Within r²SCAN+rVV10, the band of the C-H stretch of CH3 bonded to C (one mode per cell) at the reacting site after the step Hf(NEtMe)4 → Hf(NEtMe)3* + NEtMe* on Ge(100)-p(2×2) (clean, buckled dimers) (cell area 1.3 nm²) (remark: the product may have lower forms) is found to have a mean length of the stretching bonds of 1.094 Å and a Cartesian force constant between the bond's two atoms (along the bond) of 29.7 eV/Å². the aqueous cleavage of the Si-O bond of Si(OSiH3)F2-OSiH3 (a cluster model of SiO2) by acid hydrolysis with H3O⁺ (6 further explicit waters, etchant at 1 mol/L, associative path) was studied in PBE0-D3(BJ)/SMD//B3LYP-D4 (remark: this method missed its lab check; probably too high, as the hydronium must stay beside the bond), where its Gibbs energy barrier at 25 °C (largest rise from the reactants or any minimum reached first) equals 62.7 kJ/mol and its log10 of the Eyring rate per bond in s⁻¹ (25 °C, 1 mol/L of etchant) equals 1.8.